Calculated properties

Calculations on a (100)-oriented costibite CoSbS surface (space group Pmn2_1, #31) (film thickness 7.2 Å) with DFT (PBE) yield a work function of 4.72 eV.

Calculations on As on the Te site (next to 2 Mo and 1 W) in a sheet of MoWTe4 (1 in every 24 substituted) with DFT (PBE) (remark: doubtful) yield a work function of 4.78 eV.

Calculations on a (110)-oriented rock-salt YN surface (space group Fm-3m, #225) (film thickness 8.6 Å) with DFT (PBEsol) yield a work function of 2.69 eV.

Calculations on the (110) surface of TaW (space group Pm-3m) (6.9 Å film) with r2SCAN meta-GGA yield a work function of 4.85 eV.